Simulation summary

Crystal	Symmetry	Case	Theory	Remark	Result
cubic ordered Hg0.75Zn0.25S	P-43m	-	GGA-PBEsol	without LO-TO splitting	highest phonon wavenumber at q = 0 (without LO–TO splitting) 292 cm^-1
HfGe2N4	I-42d	-	GGA-PBEsol	-	average electronic part of the relative permittivity 7.320; direction-averaged n(0) 2.706
monoclinic MgZnCd5Te7	Cm	-	GGA-PBEsol	-	longitudinal sound velocity vl (polycrystalline) 3.319 km/s; aggregate shear-wave velocity VS 1.629 km/s; Debye temperature from elastic constants 169.7 K
cristobalite-type boron arsenate	I-4	under biaxial strain of +2.4% in the (110) plane	DFT-LDA	-	total energy per atom referenced to zero strain 4.767 meV per atom; average in-plane normal stress (+ tensile, − compressive) 2.930 GPa